crystal; space group; theory; result
r-BN; R3m; DFT (LDA); lowest optical phonon at the zone centre (negative if imaginary) 724.1 cm⁻¹
tetragonal Cs2SnCl5Br; I4mm; DFT (r2SCAN); volume 32.9 Å³/atom
monoclinic ordered Cs1.5K0.5AgAs; Pm; DFT (r2SCAN); "mean distance from Cs to its 15 nearest neighbours 3.967 Å; mean distance from K to its 15 nearest neighbours 3.976 Å"
tetragonal Sr-Zr-Pd compound SrZrPd2; P4/mmm; DFT-PBEsol; volume 21.4 Å³/atom